Computed values

When a (001)-oriented slab of Zr3As2 (about 10 Å thick, with Hf for the outermost Zr) is calculated with HSE06, the density of states within about 0.2 eV of the Fermi level is 0.454 states/eV per atom.

We ran r2SCAN+D3(BJ) on RhPoAt in C2/m and found that its calculated band gap is 0.00 eV.

When the (100) face of Li3NbO4 in I4/mmm (10.2 Å film) is calculated with HSE06, the electron affinity is 4.20 eV.

We ran r2SCAN on V2CrPd in Ama2 (remark: doubtful) and found that its longitudinal speed of sound in a polycrystal is 5.986 km/s, its transverse speed of sound in a polycrystal is 3.392 km/s and its elastic Debye temperature is 467.7 K.

We ran TM on the (11-20) surface of InGaTe in P3m1 (8.3 Å film) and found that its work function is 3.88 eV.

When Cl substituting for Br in CuAs7PS7Br in P21/c (1 in 4) is calculated with optB88-vdW (remark: doubtful: it includes the strain energy of another functional's geometry), the substitution energy is -0.24 eV.

When Y replacing Ti (Y_Ti) in cubic Laves phase TiCo2 (1 in 8) is calculated with HSEsol, the density of states within about 0.4 eV of the Fermi level is 0.873 states/eV per atom.

We ran HISS+SOC on a neutral Se-site vacancy (V_Se) (site 3 of 6) in BiSbSe3 in Pmn2_1 (40-atom cell) and found that its calculated widest gap near the Fermi level is 1.024 eV and its calculated gap between filled and empty levels is 1.024 eV.

We ran r2SCAN on a (10-10) film of Ta2W9Mo (about 8 Å thick ({211} on the underlying cubic axes), with Re for the outermost W) and found that its work function is 4.43 eV.

We ran vdW-DF3-opt1 on SrSc4Zn5 in P4/mmm and found that its calculated band gap is 0.00 eV.

We ran HSE06 on Sb replacing Sn (Sb_Sn) (11-fold site) in SrSn4 in C2/c (1 in 24) and found that its substitution energy is -0.13 eV.

When the (110) face of Rh2NiGe in Fm-3m (4.2 Å film) is calculated with MACE-MPA-0 (machine-learned potential), the surface energy is 1.49 J/m2.